{"formula": "Cd2FeHgTe4", "sg": "Pmm2", "xc": "DFT-r2SCAN", "calculated band gap Eg [eV]": 0.6}